Computed values

Formula & Symmetry & Functional & Result \\
\hline
TlI2 & P-1 & r2SCAN+rVV10 & V/N 41.4 A^3/atom \\
Pd2Cu3Cd4In & P4/mmm & DFT (r2SCAN) & formation enthalpy -0.18 eV atom⁻¹ \\
Br1 Cl4 In1 Tl4 & R-3m & G0W0@r2SCAN (with r2SCAN's spin-orbit coupling added) & calculated Eg^dir (G0W0+SOC) 2.94 eV; calculated G0W0+SOC direct–fundamental gap difference 0.18 eV \\
Na2Sr2PbO5 & C2 & hybrid DFT (HSE06) & calculated Eg (direct) 2.84 eV \\